DFT results

a-InGaZnO4, O atom (bonded to 1 In, 1 Ga and 1 Zn; to 2 In and 1 Ga without the defect; 1.79 Å from the defect) at an O vacancy (charge +2; the missing O was bonded to 2 Ga and 1 Zn; nearest metals Zn at 1.9 Å, Ga at 2.1 Å, Ga at 2.7 Å, In at 3.6 Å and Ga at 3.8 Å)
functional: r2SCAN
remark: not checked against measurements; a learned potential made the glass; includes a lasting rearrangement of the glass; without the cell's charged background, about 0.2 eV higher per unit of positive charge; with the core hole its sign may differ
initial-state O 1s binding-energy shift (relative to its element's mean in the defect-free film): 0.27 eV
initial-state O 1s binding-energy shift (relative to the same atom without the defect): 0.39 eV